Simulation summary

[PBEsol] VSiC2 (P6_3mc, hexagonal): ΔEf = 0.08 eV per atom